First-principles data

We ran DFT (PBEsol) on Ti$_{5}$Mo$_{4}$Ru in P4/mmm and found that its formation energy from the elements is -0.20 eV/atom.
When NbMn2Ga in Fm-3m (spins alternating (001) planes) is calculated with DFT (r2SCAN), the density of states within about 0.4 eV of the Fermi energy is 0.921 states/eV per atom, the largest atomic spin magnetic moment is 3.022 μ_B and the total energy relative to the ferromagnetically initialized calculation is 278.8 meV per Mn atom.
We ran hybrid DFT (HSE06) on Mn$_{2}$FePb$_{3}$ in Cmmm (using the Mn$_{2}$FeSn$_{3}$ cell parameters) and found that its net spin moment is 1.73 μB/atom.
We ran r²SCAN+SOC on Sr$_{2}$InBi$_{5}$ in I4/mmm (initial space group I4/mmm) and found that its computed electronic band gap is 0.00 eV.
When AgMnZnAsTe4 in I-4 (on the lattice of AgLiMnAsTe4) is calculated with AM05, the net spin moment is 0.63 μB/atom.
When Sc5Ni4Ga in P4/mmm is calculated with DFT (PBEsol), the formation energy from the elements is -0.53 eV/atom.
We ran hybrid DFT (HSE06) on Ga$_{2}$B$_{3}$N$_{5}$ in Cm ((010) in-plane biaxial strain of -0.75%) and found that its unit cell dimension a is 9.087 angstrom, its unit-cell edge length b is 2.775 angstrom, its lattice parameter c is 6.872 angstrom, its density ρ is 5.234 g/cm3, its average nearest-neighbor distance is 1.625 angstrom and its distance from nitrogen to the closest atom in its first coordination shell is 1.529 angstrom.
We ran DFT (PBEsol) on PbZn$_{4}$Se$_{5}$ in I4/mmm and found that its average volume per atom is 20.6 Å³/atom.
When ordered Cd$_{0.125}$Zn$_{0.875}$Te in R3m is calculated with AM05, the computed lowest direct bandgap is 1.040 eV.
When Ba$_{2}$PdTe in R$\bar{3}$m is calculated with DFT (LDA), the θ$_{D}$ from the mean sound velocity is 165.6 K.
We ran DFT (r2SCAN) on Cu3Pd3In2SnSb in Pm and found that its average volume per atom is 17.9 Å³/atom.
We ran DFT (LDA) on AuN4Sr8 in R-3m, no. 166 (remark: doubtful: it includes the strain energy of another functional's geometry) and found that its formation energy from the elements is -0.94 eV/atom.